Li3Ni2OsO6 (No. 12) | r2SCAN+U | Os quadrupolar coupling constant CQ (absolute value): 79.2 MHz | position of the highest-frequency peak in the osmium NQR spectrum: 44.5 MHz
K5Na3Mo4O16 (No. 1), Mo-site Nb, 1a site at x = 0.01, y = 1.01, z = 0.72, growth conditions giving the lowest defect formation energy | r2SCAN with HSE06 band edges (remark: further charges may be stable) | formation energy (charge 0, Fermi level at VBM): 2.41 eV | formation energy (charge -1, Fermi level at VBM): 4.22 eV
Ti6PtTe2 (No. 189) | DFT (r2SCAN) | electric field gradient Vzz at Pt: 21.1 ×10²¹ V/m² | (Vxx − Vyy)/Vzz at the Pt site: 0.00 | electric field gradient Vzz at Te: -2.05 ×10²¹ V/m²
La4SbAs2 (No. 63) | r2SCAN+rVV10 | enthalpy of formation: -1.47 eV/atom
MnCrS4 (No. 12) | r2SCAN with spin–orbit coupling | magneto-crystalline anisotropy energy density K_MCA: 0.029 MJ/m³ | magnetocrystalline anisotropy (MCA): 0.0094 meV per magnetic atom | anisotropy field: 0.13 T | magnetic hardness parameter κ: 0.33 | upper limit of the energy product: 45 kJ/m³
RuVSe4 (No. 1) | hybrid DFT (HSE06) | calculated direct band gap: 0.48 eV
K2ZrSi3O9 (No. 176), electrons as charge carriers | HSE06 with spin–orbit coupling | Seebeck coefficient α for a doping density of 1e+21/cm³ at 300 K: -45 μV K⁻¹
spinel MnFe2O4 | DFT (r2SCAN) | average manganese spin moment with its induced spin polarisation included: 4.61 Bohr magnetons | average iron spin moment with its induced spin polarisation included: 4.81 Bohr magnetons
Ni2In/AlGaN2(0001) metal-semiconductor junction | r2SCAN with HSE06 band edges (remark: this method failed its lab check) | ΦBn: 1.72 eV | ΦBp: 2.47 eV
Ni2FePdO6 (R3) | r2SCAN+U | square root of the c-axis mean-square displacement (MSD) of O at 298 K: 0.075 Å | rms displacement of O perpendicular to c at 298 K: 0.070 Å
MgCoMn3O8 (No. 8) | r2SCAN+U | hole eff. mass (16° from a): 1.1 m_0 | effective hole mass parallel to b: 2.3 m_0 | hole effective mass at 16° from the normal to the ab plane: 2.4 m_0
HfZrCo (No. 46) | r2SCAN with spin–orbit coupling | magneto-crystalline anisotropy energy density K_MCA: 0.090 MJ/m³ | magnetocrystalline anisotropy (MCA): 0.031 meV per magnetic atom
P42/n Nb3Si(100)/Pm-3m potassium auride oxide (100) stack | r2SCAN+rVV10 with HSE06 band edges (remark: this method failed a lab check: a barrier's change between two metals on one substrate) | ΦBn: -0.01 eV
Cr3Se2S2 (No. 12) | r2SCAN with spin–orbit coupling | orbital moment of Se with magnetisation in the [0.32 0 1] direction: 0.010 Bohr magnetons | orbital moment μL of Se for b-axis magnetisation: 0.007 Bohr magnetons
MoOF (P3m1) | r2SCAN with spin–orbit coupling | local orbital moment on Mo for spin quantisation along the c axis: -0.073 Bohr magnetons | local orbital moment on O for spin quantisation along the c axis: 0.005 Bohr magnetons | local orbital moment on F for spin quantisation along the c axis: 0.002 Bohr magnetons | μ_orb of Mo (spins ∥ a): -0.053 Bohr magnetons | μ_orb of O (spins ∥ a): 0.005 Bohr magnetons | μ_orb of F (spins ∥ a): 0.002 Bohr magnetons
VPd9In2 (No. 123) | r2SCAN with spin–orbit coupling | local orbital moment on V for spin quantisation along the c axis: 0.015 Bohr magnetons | μ_orb of V (spins ∥ a): 0.014 Bohr magnetons
Pd4PtAu (No. 123), 197Au Mössbauer spectroscopy | DFT (r2SCAN) | quadrupole splitting (QS) at the Au site: 0.15 mm/s | electric field gradient Vzz at Au: 1.42 ×10²¹ V/m² | (Vxx − Vyy)/Vzz at the Au site: 0.00
CaMn5O7 (No. 11) | r2SCAN+U | stiffness matrix element C46: -2.1 GPa
Fd-3m carbon(110) on a P21/m zirconium trisulfide (001) substrate | r2SCAN+rVV10 | work per unit area to separate the interface into two free surfaces: 0.60 J/m² | interface dipole: -0.01 eV
LaFe3(BO3)4 (No. 155) | r2SCAN with spin–orbit coupling | local orbital moment on Fe for spin quantisation along the c axis: 0.014 Bohr magnetons | μ_orb of Fe (spins ∥ a): 0.015 Bohr magnetons
YCo5Ga7 (No. 44) | r2SCAN with spin–orbit coupling | magneto-crystalline anisotropy energy density K_MCA: 0.021 MJ/m³ | magnetocrystalline anisotropy (MCA): 0.0047 meV per magnetic atom
Cs2CeCl6 (No. 164), electrons as charge carriers | r2SCAN with spin–orbit coupling (remark: The undoped crystal's own electrons and holes change the coefficient by 10 μV/K or more up to 10¹⁹ per cm³ at 900 K, and the second set's often at heavier doping and lower temperature too. Those values, of which some even have their sign reversed, hang on the gap, and on giving electrons and holes the same relaxation time. r2SCAN usually makes a gap too narrow. HSE06 gives these bands a gap of 3.09 eV; The electrons are so heavy that they may hop rather than move in bands, which the calculation assumes) | Seebeck coefficient α for a doping density of 1e+21/cm³ at 900 K: -391 μV K⁻¹
Cs2RbPdO2 (No. 58) | r2SCAN+rVV10 | average Bader volume of Cs: 34.6 Å³ | average Bader volume of Rb: 26.8 Å³ | average Bader volume of Pd: 30.8 Å³ | average Bader volume of O: 16.5 Å³
CoSi (No. 62) | DFT (r2SCAN) (remark: With all its spins parallel, the crystal lies 31 meV per spin above this order in r2SCAN, which is far less than in the model. So its spins don't follow the model, and none of these values can be relied on) | spin-wave velocity along the slowest direction: 24 km/s